Simulation summary

Calculations on Sc3P [Pnma, No. 62] with r2SCAN meta-GGA yield an E_form of -0.9 eV atom⁻¹.
Calculations on Hf2SnO6 [P42/mnm] with r2SCAN meta-GGA yield an E_form of -3.1 eV atom⁻¹.
With r2SCAN meta-GGA, we obtain for TlS [Fm-3m, No. 225] an E_form of -0.3 eV atom⁻¹. Measurements on TlS (I4/mcm) find a formation enthalpy of -52.72 kJ/mol, or -0.2732 eV/atom (298 K).
Calculations on LiZnBe5BO8 [P-42m, No. 111] with r2SCAN meta-GGA yield an E_form of -2.6 eV atom⁻¹.